K4CdBr6 in R-3c; r²SCAN+rVV10; ΔE$_f$ -1.74 eV per atom
Sr$_8$Ga$_2$Ge in C2/m, No. 12; r2SCAN; shear modulus 12.3 GPa; Young modulus 30.6 GPa; ν 0.24; theoretical density 3.64 g/cm³; bulk modulus B 18.7 GPa; universal anisotropic index 1.5
LiCaTa$_2$O$_6$F in Imma, No. 74; r²SCAN shifted to the HSE06 gap; a-axis refractive index at 589 nm 1.97; real part of the refractive index for E ∥ b at 589 nm 2.02; refractive index along the c axis at 589 nm 1.99
Ca$_2$Ni$_2$Ga$_3$ in C2/m, No. 12; r2SCAN; second-order elastic constant C$_{11}$ 106 GPa; second-order elastic constant C$_{12}$ 43.6 GPa; second-order elastic constant C$_{13}$ 31.5 GPa; second-order elastic constant C$_{22}$ 157 GPa; second-order elastic constant C$_{23}$ 66.9 GPa; second-order elastic constant C$_{33}$ 153 GPa